Simulation summary

crystal, symmetry, case, theory, average distance from the Ge site to its 5 nearest neighbors [angstrom]
NaLaGeO4, P4/nmm, on the lattice of NaLaHfO4, r²SCAN, 1.957
monoclinic RuMgGe2O6, "C2/m, #12", -, PBEsol, 1.926